Computed values

Al(acac)(CH3)2 adsorbed on Al-terminated θ-CuAl2(001), acac: acetylacetonate by r2SCAN+rVV10//rev-vdW-DF2 (remark: the same calculation in rev-vdW-DF2 missed its lab check) -> E_ads (negative if bound) -1.99 eV, E_f (vs. Al(s), CH4(g), H2O(g), H2(g)) 3.38 eV
wurtzite Ga0.75Sc0.25N doped with 8.33% B on the cation sites, stress-free, one Ga32Sc12B4N48 SQS, homogeneous ferroelectric reversal along the path through the layered-hexagonal nonpolar reference by r2SCAN+rVV10 (remark: this method missed its lab check; real films switch at far lower fields) -> intrinsic coercive field from the maximum slope of the switching path, forward 23.9 MV/cm, intrinsic coercive field for backward switching, from the steepest slope of the energy path 27.5 MV/cm
the gas-phase dissociation PH(iPr)⁻ → PH + iPr⁻ by ωB97M-V//ωB97X-D3(BJ) (remark: not checked against measurements) -> reaction energy for dissociation at 0 K 4.03 eV
Pbca Hf0.5Zr0.5O2 doped with Nb on 12.5% of cation sites, charge-compensated by vacancies on 3.12% of cation sites, fully relaxed Zr14Hf13Nb4O64 supercell, one special quasi-random structure by DFT (LDA) (remark: not checked against measurements) -> shortest axis of the pseudocubic unit cell 4.941 Å, second-longest pseudocubic lattice parameter 5.003 Å, largest of the three pseudocubic cell lengths 5.186 Å
vacuum-separated Hf0.5Zr0.5O2 (101) slab containing 8 cation planes and constructed from the non-centrosymmetric orthorhombic structure (space group Pca2_1), polarization along c, alternating Hf and Zr planes, 2 O per 37 Å² cell on each surface replaced by 2 F each by r2SCAN+rVV10 (remark: not checked against measurements; it may have no barrier to the lower form; only metastable) -> mean bond length of F bound to 3 cations (inside the film) 2.24 Å, mean Bader charge of F bound to 3 cations (inside the film) -0.80 e
reaction in water in which HO2⁻ retains its O–O bond while cleaving the Sn–O bond of a Sn(OH)3-OSn(OH)3 cluster used to model SnO2, 3 additional explicit water molecules, 1 M etchant, pathway in which the metal first binds the incoming group by PBE0-D3(BJ)/SMD//B3LYP-D4 (remark: this method missed its lab check; includes the metal's uptake of water; the metal may hold too few waters; forms with a further bridge, which can be much lower, were left out) -> Gibbs free energy of the reactant complex relative to the separated reactants at 25 °C -95.7 kJ/mol, free energy of the Sn–O bond-forming transition state TS1 relative to the isolated reactants at 25 °C -90.9 kJ/mol, ΔG of the first intermediate (bond unbroken, new non-aqua ligand on the metal) vs. separated reactants at 25 °C -101.5 kJ/mol, ΔG‡ of TS2 (2 H transfers) measured from the separated reactants at 25 °C -85.3 kJ/mol, G(INT2) − G(separated reactants) at 25 °C (bond intact, new non-aqua ligand on the metal) -106.7 kJ/mol, free energy of the third transition state (Sn-O bond breaking) with respect to the isolated reactants at 25 °C -70.3 kJ/mol
SiCO glass without hydrogen (carbon content 9 at.%, represented by Si42C10O64), reaction Si-O + NH3 → Si-NH2 + H-O of one molecule with one Si-O bond, attack at the Si of one SiO4 unit, 1.61 Å bond taken as typical, leaving O shared by 2 Si with a bridging angle of 129° by r2SCAN+rVV10 (remark: not checked against measurements; the glass is a bond-switching model) -> energy of the unreacted molecule adjacent to the bond vs. the isolated molecule and guest-free glass -0.45 eV
a-Al2O3 (7.2 OH/nm²), reaction HexSH → C6H13S* + H* (by S-H scission; HexSH = hexanethiol), in-plane cell area 1.11 nm² by r2SCAN+rVV10 (remark: not checked against measurements; one patch of a glass that a learned potential made; the slab has a lower form) -> energy of the adsorbed products relative to the separated reactants -0.77 eV
Q³ α-cristobalite SiO2(101) surface (4.9 SiOH nm⁻²), gain peak (mostly the O-H stretch of OH bonded to Hf and Si) in the infrared difference spectrum (after less before, reacting groups only, field normal to the surface, 20 cm-1 line width) of the step Hf-O-H* + SiCl4 → Hf-O-SiCl3* + HCl (earlier: HfCl4 binds at O-H and loses Cl as HCl, then H2O replaces the grafted group's Cl with OH, releasing HCl (three times)), 1.6 nm² per periodic cell by r2SCAN+rVV10 (remark: such values missed their lab check in r2SCAN+rVV10; the product may have lower forms) -> harmonic frequency ω 3708 1/cm
amorphous HfO2 with 6.7 OH per nm², reaction [C2H2N3]* + Hf(NMe2)4 → NMe2* + [C2H2N3]Hf(NMe2)3* (Hf(NMe2)4 = tetrakis(dimethylamido)hafnium) at a full inhibitor layer of 1,2,4-triazole (bound by triazole + OH* → C2H2N3* + H2O; 4.2 per nm²), less one molecule per cell,, 1.19 nm² cell, gas at 10 Pa by transition-state theory on optB88-vdW//r2SCAN+rVV10 (remark: not checked against measurements; from a constrained structure, not a true saddle; one patch of a glass that a learned potential made; the product can fall back, so it assumes a further step that takes 1 s; with estimated vibrations) -> log10 of net reaction events per site per second at 150 °C, disregarding competing reactions -8.3, log10 of net reaction events per site per second at 250 °C, disregarding competing reactions -10.6, log10 of net reaction events per site per second at 350 °C, disregarding competing reactions -12.2
diamond cubic silicon [Fd-3m], substitutional Se adjacent to the O interstitial (Se_Si–O_i), charge 0, atom: Se with 4 Si at 2.43 to 2.62 Å and 1 O at 2.91 Å, part of the defect by HSE06 ΔSCF on r2SCAN geometries (remark: such values missed their lab check, which had only other elements; one k-point can split like atoms by about 0.3 eV; less sure, as charge may have moved towards the hole) -> Se 3d core-level binding energy shift relative to substitutional Se on the Si site in charge state 0 -0.06 eV
amorphous indium-zinc oxide (1:1 In:Zn), O atom (bonded to 3 In and 1 Zn at 1.92 to 2.41 Å), defect-free quenched configuration #4 by LAK on r2SCAN geometries (remark: such values missed their lab check; a learned potential made the glass) -> ¹⁷O quadrupole coupling constant (C_Q) 3.06 MHz
Si(NH2)2(OH)-NHSiH3 + H3PO4 reaction in water (Si–N bond breaking, silicon nitride cluster model), 3 extra explicit H2O, [etchant] = 1 M, associative pathway by PBE0-D3(BJ)/SMD//B3LYP-D4 (remark: this method missed its lab check; probably overstates the barrier, as another protonated group would leave first; ωB97M-V's Si-N barriers are far below those from measured etch rates) -> overall free-energy barrier ΔG‡ (25 °C, largest climb from the reactants or any earlier minimum, even an off-pathway one) 49.6 kJ/mol, lg(k/s⁻¹) per bond from Eyring theory at 25 °C and c(etchant) = 1 mol/L 4.1
SnSe2 on HfSe2 (antiparallel heterobilayer, AbC BaC stacking), stacking sequence read from the bottom up, capital letters denote anions, lattice-matched by strain by HSE06-D3(BJ) on r2SCAN+rVV10 geometries (remark: not checked against measurements; sensitive to the layer spacing, which this method didn't relax) -> E_tot − E_tot(AbC AcB stacking) 15.51 meV per unit cell
(100)-oriented Si0.5Ge0.5 with every surface dimer passivated as Si–OH and Ge–H, on alternate sides of the dimer row, etch step (*Ge)(*GeH)(*Si)Si(OH) + HF(g) → (*Ge)(*GeH)(*Si)SiF + H2O(g) (HF replacing OH), scission of the 1.66 Å bond at the Si center initially coordinated by one O (1.66 Å), one Si (2.36 Å) and two Ge (2.40, 2.47 Å), 1.22 nm² cell by HSE06-D3(BJ)//r2SCAN+rVV10 (remark: its k-points omit Γ, so the gap may be too wide; one random arrangement of the alloy) -> theoretical HOMO–LUMO gap of the thin slab before the step, including surface states 1.89 eV, slab HOMO energy vs. vacuum before the reaction step -4.99 eV, LUMO level of the slab before the etch step (E_vac = 0) -3.10 eV, theoretical Eg of the thin slab at the TS, surface states included 1.86 eV, theoretical HOMO–LUMO gap of the thin slab after the step (including surface states, any gaseous product removed) 1.89 eV, top of the slab's occupied states relative to vacuum at the end of the step, with any evolved gas removed -5.17 eV
C segregated at the Σ3 (111)[1-10] symmetric tilt grain boundary in fcc Cu, 1 solute atom per 0.66 nm² by DFT-r2SCAN (remark: this method missed its lab check) -> min E_seg vs. interstitial solute in bulk Cu (E_seg < 0: segregation favored) -0.04 eV
cleavage of the Si–Ge bond by aqueous F⁻ in the SiH2F-GeH3 cluster model of SiGe, 3 extra explicit H2O, [etchant] = 1 M, associative pathway by ωB97M-V/SMD//B3LYP-D4 (remark: this method missed its lab check; ωB97M-V's barriers for Ge and SiGe are far above those from measured etch rates) -> in vacuo electronic energy contribution to the free energy of activation at 25 °C 60.2 kJ/mol, implicit solvation term in ΔG‡ (25 °C) -15.7 kJ/mol, ΔZPE‡ at 25 °C -0.8 kJ/mol, thermal enthalpy component of the free energy barrier at 25 °C -3.3 kJ/mol, entropy term (-TΔS) of the free energy barrier at 25 °C 6.9 kJ/mol
bare Mo(110) surface, trimethoxy(propyl)silane adsorbed, in-plane cell area 1.12 nm² by transition-state theory on rev-vdW-DF2//r2SCAN+rVV10 (remark: this method missed its lab check on desorption; the adsorbed molecule has a nearly broken bond) -> Arrhenius desorption activation energy of the intact molecule at 250 °C 1.71 eV, log10(k_des/s⁻¹) for molecular desorption at 150 °C 1.1, log10(k_des/s⁻¹) for molecular desorption at 250 °C 5.0, log10(k_des/s⁻¹) for molecular desorption at 350 °C 7.6, log10(k_des/s⁻¹) for molecular desorption at 450 °C 9.5
bare Ru(0001) surface, reaction RuO4 → RuO3* + O* at a full inhibitor layer of benzenethiol (bound by PhSH → C6H5* + S* + ½ H2; 1.9 per nm²), in-plane cell area 1.57 nm² by rev-vdW-DF2//r2SCAN+rVV10 (remark: not checked against measurements; other bonds change too) -> energy of the adsorbed products relative to the separated reactants -4.16 eV
BAs (boron arsenide) [F-43m], 90-degree Shockley partial, Burgers vector 1/6⟨112⟩, line along ⟨110⟩, glide plane (111), core structure: glide set, with the single-period reconstruction, dipole array with cores 16 Å apart by HSE06 on r2SCAN geometries (remark: this method missed its lab check; the cell has little or no gap, so it may not be converged; bands overlap or are partly filled) -> highest occupied level relative to the bulk VBM, over both cores (bulk band gap 1.84 eV) 0.03 eV, lowest unoccupied state above the bulk valence band maximum, over both dislocation cores, for a bulk band gap of 1.84 eV 0.10 eV
4H-silicon carbide, Fe dopant on a Si site (Fe_Si), lowest-energy structure taken separately for each charge by DFT-r2SCAN (remark: the spin is unsure; not checked against measurements) -> algebraically smallest eigenvalue of Pij, the elastic dipole tensor, in the +1 charge state with EF at the valence-band edge (positive if the crystal expands) 1.0 eV, intermediate principal value of the elastic dipole tensor (positive = expansive) for charge state +1, Fermi level at the VBM 1.0 eV, P_max(q = +1, EF = E_VBM), largest eigenvalue of the elastic dipole tensor (positive = expansion) 5.0 eV
I-doped ZnO (P63mc, 6.25% of O sites substituted, 2.6×10²¹ cm⁻³), regularly spaced neutral dopants, constrained to the pristine r2SCAN cell, no SO coupling by TASK on r2SCAN geometries (remark: not checked against measurements; the Fermi level is uncertain) -> Fermi level position above the CBM 1.518 eV
surface reaction CoCl2(ads) + SiCl3(ads) → CoCl(ads) + SiCl4(ads) on Co/Si-terminated CoSi(100) by harmonic transition-state theory on rev-vdW-DF2 (remark: this method missed its lab check on barriers) -> lg(kf/s⁻¹) at 200 °C, site-normalised, unit coverages -4.7, lg(kf/s⁻¹) at 300 °C, site-normalised, unit coverages -1.5, lg(kf/s⁻¹) at 400 °C, site-normalised, unit coverages 0.9
Sc(cyclo[C(CH2)CHCHCHCH])(MeCp) adsorbed on Al/Sc-terminated Al3Sc(111) by rev-vdW-DF2 -> shortest Sc–Al bond length between adsorbate and surface 3.16 Å, shortest Sc(adsorbate)–Sc(surface) bond length 3.50 Å, shortest C–Al bond length between adsorbate and surface 2.15 Å, shortest C–Sc bond length between adsorbate and surface 2.56 Å, shortest H–Sc bond length between adsorbate and surface 2.16 Å, d_max(Sc-C) within the adsorbate 2.57 Å
amorphous form of InGaZnO4, Zn atom (bonded to 3 O; to 4 O without the defect; 2.67 Å from the defect) at an O vacancy holding two H (charge +2; as one H on metal and a hydroxyl; the missing O was bonded to 2 In and 1 Zn; nearest metals In at 2.0 Å, In at 2.3 Å, Zn at 2.7 Å, Ga at 3.4 Å and Ga at 3.6 Å) by DFT-r2SCAN (remark: not checked against measurements; a learned potential made the glass; the structure isn't a minimum in HSE06; without the cell's charged background, about 0.2 eV higher per unit of positive charge; with the core hole its sign may differ) -> Zn 1s BE shift (initial state only) vs. mean Zn BE of the defect-free film 0.45 eV, initial-state Zn 1s core-level shift (CLS) from the same atom's binding energy in the pristine structure 0.87 eV
gas-phase reaction Mo(acac)3 → Mo(acac)2(CH3) + CH3C(O)CHCO, acac: acetylacetonate by PBE0-D3(BJ) (remark: the same calculation in ωB97M-V missed its lab check on main-group barriers; the saddle lies below the separated products; a bond opens before this saddle, over an unknown barrier) -> transition-state enthalpy relative to reactants at 298 K, one step 260.8 kJ/mol, single-step activation entropy at 298 K and 1 bar 11 J/(mol K)
β-Si3N4(0001) with 6.0 surface NH2 and 6.0 surface NH species per square nanometre, reaction N-H* + SiMe3Cl → N-SiMe3* + HCl (first ligand exchange), in-plane supercell area 1.50 nm² by r2SCAN+rVV10 (remark: this method missed its lab check on barriers) -> activation energy from the adsorbed state 1.04 eV, ETS relative to separated reactants 0.60 eV, reverse activation barrier with an intermediate as starting state 0.55 eV, Ea,overall incl. desorption (largest energy increase from any state to a later one) 1.04 eV
surface step RhH(PF3)2* + H* → Rh(PF3)2* + H2* on the (111) face of rhodium by RPBE//rev-vdW-DF2 (remark: this method puts whole depositions too far uphill; a bond is so stretched that an adsorbate may be little more than its pieces; a ligand is bound by another atom than usual) -> reaction energy relative to isolated adsorbed species, without coadsorbate interactions 0.43 eV
gaseous HfCl2(OH), name: dichloro(hydroxo)hafnium by ωB97X-D3(BJ) -> zero-point energy 0.396 eV, lowest harmonic vibrational frequency 54 1/cm, highest harmonic frequency 4009 1/cm
gaseous Nb(vinyl)F4, name: tetrafluoro(vinyl)niobium by PBE0-D3(BJ)//ωB97X-D3(BJ) (remark: not checked against measurements) -> IP_vert 11.03 eV, adiabatic ionisation potential (AIP) 9.64 eV, E(neutral) − E(anion) with both at the neutral equilibrium geometry 1.09 eV, adiabatic electron affinity Eea 1.72 eV, vertical photodetachment energy of the anion 2.26 eV
clean TiN (100) facet, reaction Ru(tmm)(CO)3 → Ru(tmm)(CO)2* + CO* (Ru(tmm)(CO)3 = tricarbonyl(trimethylenemethane)ruthenium) at a full inhibitor layer of methanethiol (bound by MeSH → CH3S* + ½ H2; 6.2 per nm²), in-plane cell area 1.78 nm² by r2SCAN+rVV10 (remark: not checked against measurements) -> energy of the adsorbed products relative to the separated reactants 1.00 eV
reaction Ir(acac)* → Ir* + acac* on Ir(211), acac: acetylacetonate by harmonic transition-state theory on RPBE//rev-vdW-DF2 (remark: the saddle is mainly another motion than the bond's breaking) -> log10 of the forward rate constant in s⁻¹ at 200 °C 7.0, log10 of the forward rate constant in s⁻¹ at 300 °C 8.1, log10 of the forward rate constant in s⁻¹ at 400 °C 8.8, base-10 logarithm of the per-site reverse rate constant in s⁻¹ at 300 °C and unit coverages 6.0